Calculated properties

compound & space group & case & method & work function Φ [eV] \\
\hline
LiRhAl2 & Fm-3m & (111) surface & r2SCAN+rVV10 & 3.40 \\